When silicon(IV) oxide (SiO₂) (P4̄, No. 81) is calculated with PBEsol, the net spin moment is 0.00 μ_B/atom.